{"formula": "Sc₃In₃TeO₁₂", "sg": "R3, No. 146", "xc": "DFT (r2SCAN)", "ΔHf [eV atom⁻¹]": -2.50}
{"formula": "Pb₂Al₃I₁₃", "sg": "R32, No. 155", "xc": "DFT (PBE)", "ΔHf [eV atom⁻¹]": -0.68}
{"formula": "MgC₂O₄", "sg": "P2₁/c, No. 14", "experiment": "MgC2O4 (phase not stated): formation enthalpy -1269 kJ/mol (298 K)", "xc": "DFT (PBE)", "ΔHf [eV atom⁻¹]": -1.65}
{"formula": "TaOs₃", "sg": "Pm3̄m, No. 221", "xc": "DFT (PBE)", "ΔHf [eV atom⁻¹]": -0.13}